Calculated properties

When ordered ZnS0.5Se0.25Te0.25 (space group Cm) is calculated with PET-OMAD-S (machine-learned potential), the G_VRH is 29.26 GPa, the Young's modulus (Voigt–Reuss–Hill average) is 76.06 GPa, the ν (Hill average) is 0.300, the polycrystalline longitudinal elastic wave velocity v_l is 4.522 km s⁻¹, the isotropic aggregate V_S is 2.418 km s⁻¹ and the Debye temperature from elastic constants is 286.6 K.
We ran HSE12s on ordered Cd0.75Hg0.25S0.75Se0.25 (space group Pm) and found that its G_VRH is 18.16 GPa, its Young's modulus (Voigt–Reuss–Hill average) is 49.35 GPa, its ν (Hill average) is 0.359, its polycrystalline longitudinal elastic wave velocity v_l is 3.832 km s⁻¹, its isotropic aggregate V_S is 1.799 km s⁻¹ and its Debye temperature from elastic constants is 202.6 K.
We ran PET-OMAD-S (machine-learned potential) on MgZn3Hg2S5Se (space group Cm) and found that its G_VRH is 21.78 GPa, its Young's modulus (Voigt–Reuss–Hill average) is 58.62 GPa, its ω_max(Γ) of the simulation cell is 351.5 cm^-1, its E_mix (ref. MgZn5S5Se and MgHg5S5Se, both Cm) is 10.28 meV atom⁻¹, its ν (Hill average) is 0.346 and its polycrystalline longitudinal elastic wave velocity v_l is 4.139 km s⁻¹.
We ran DFT (PBEsol) on potassium palladium sulfide (K2PdS2) (space group Cmc2_1) and found that its G_VRH is 14.42 GPa, its Young's modulus (Voigt–Reuss–Hill average) is 38.18 GPa, its ω_max(Γ) of the simulation cell is 327.1 cm^-1, its ν (Hill average) is 0.324, its polycrystalline longitudinal elastic wave velocity v_l is 4.035 km s⁻¹ and its isotropic aggregate V_S is 2.059 km s⁻¹.
We ran PET-MAD-S 1.6 (machine-learned potential) on LaAu4In2 intermetallic (space group I4/mmm) and found that its G_VRH is 21.23 GPa, its Young's modulus (Voigt–Reuss–Hill average) is 59.05 GPa, its elastic tensor component C11 is 149.6 GPa, its elastic tensor component C12 is 78.45 GPa, its elastic tensor component C13 is 57.64 GPa and its elastic tensor component C33 is 131.0 GPa.
When MgGa2GeN4 (space group I-42m) is calculated with PET-OMAD-S (machine-learned potential), the G_VRH is 86.60 GPa, the Young's modulus (Voigt–Reuss–Hill average) is 221.4 GPa, the elastic tensor component C11 is 243.7 GPa, the elastic tensor component C12 is 120.8 GPa, the elastic tensor component C13 is 137.7 GPa and the elastic tensor component C33 is 217.9 GPa.
We ran PET-OMat-S (machine-learned potential) on Cu3VS2Te2 (space group Cmm2) and found that its G_VRH is 22.44 GPa, its Young's modulus (Voigt–Reuss–Hill average) is 56.41 GPa, its ν (Hill average) is 0.257, its polycrystalline longitudinal elastic wave velocity v_l is 3.659 km s⁻¹, its isotropic aggregate V_S is 2.093 km s⁻¹ and its Debye temperature from elastic constants is 244.4 K.
When CoNi5 intermetallic (space group P-62m) is calculated with SevenNet-0 (machine-learned potential), the G_VRH is 83.21 GPa, the Young's modulus (Voigt–Reuss–Hill average) is 221.8 GPa, the elastic tensor component C11 is 343.4 GPa, the elastic tensor component C12 is 182.5 GPa, the elastic tensor component C13 is 136.1 GPa and the elastic tensor component C33 is 391.8 GPa.